At the GGA-PBEsol level, a neutral La-on-Na antisite (site 1 of 2) in Na2LaSbTe4 (P2/m) (32-atom cell, from the pure elements) shows a formation energy of -0.40 eV.
At the r²SCAN+D3(BJ) level, a neutral vacant O site (VO) (next to 1 Sb) in USb2O6 (C2/m) (36-atom cell, from the pure elements) shows a formation energy of 3.96 eV.
At the HSE level, a neutral Cu vacancy in YPt2Cu (P4/mmm) (32-atom cell, from the pure elements) (remark: doubtful: it includes the strain energy of another functional's geometry) shows a formation energy of 0.89 eV.
At the r²SCAN+SOC level, a neutral C interstitial (C_i) in Ti3HfCN3 (Amm2) (32-atom cell, from the pure elements) (remark: doubtful: it includes the strain energy of another functional's geometry) shows a formation energy of 5.07 eV.
According to SevenNet-0 (machine-learned potential), a neutral Te-on-Hg antisite in CsNaHgTe2 (I-4m2) (45-atom cell, from the pure elements) has a formation energy of 0.24 eV.
At the BLYP level, a neutral vacant Si site (VSi) (9-fold site) in Co6ZrSi4 (P-6m2) (33-atom cell, from the pure elements) (remark: doubtful: it includes the strain energy of another functional's geometry) shows a formation energy of 2.46 eV.
According to BEEF-vdW, the neutral N interstitial (N_i) in La3ScSn12 (P4/mmm) (32-atom cell, from the pure elements) (remark: doubtful: it includes the strain energy of another functional's geometry) has a formation energy of 0.51 eV.
At the r²SCAN+rVV10 level, a neutral vacant N site (VN) in Mo2CrPtN (P4/mmm) (30-atom cell, from the pure elements) (remark: doubtful: it includes the strain energy of another functional's geometry) shows a formation energy of 1.65 eV.
According to GGA-PBEsol, a neutral Ti-on-Ni antisite in TiNiSi4 (C2/m) (36-atom cell, from the pure elements) has a formation energy of 2.20 eV.
According to rVV10, a neutral vacant Pt site (VPt) (site 3 of 3) in SnPt3SSe7 (P3m1) (48-atom cell, from the pure elements) has a formation energy of 2.92 eV.
According to PET-MAD-S 1.6 (machine-learned potential), a neutral Ta-on-Nb antisite defect (TaNb) (site 1 of 2) in TaNb2WP4 (Pmm2) (32-atom cell, from the pure elements) has a formation energy of 0.20 eV.
According to HSE, a neutral La vacancy in La2Rh3Co2B4 (Fmmm) (33-atom cell, from the pure elements) (remark: doubtful: it includes the strain energy of another functional's geometry) has a formation energy of 2.94 eV.
At the GGA-PBEsol level, a neutral vacant Ni site (VNi) in LaNi2GeN (C2/c) (30-atom cell, from the pure elements) shows a formation energy of 1.57 eV.
According to PET-OMAD-S (machine-learned potential), a neutral Zn vacancy (site 1 of 3) in Ca2MgZn4Al3 (P-4m2) (30-atom cell, from the pure elements) has a formation energy of 0.99 eV.
At the LDA level, a neutral Al-on-Ca antisite defect (AlCa) (12-fold site) in Ca3Ga4Al2 (C2/m) (27-atom cell, from the pure elements) (remark: doubtful: it includes the strain energy of another functional's geometry) shows a formation energy of 2.57 eV.
At the r²SCAN level, a neutral vacant Te site (VTe) (site 2 of 2) in ordered GeSe0.25Te0.75 (Pm) (32-atom cell, from the pure elements) shows a formation energy of 2.08 eV.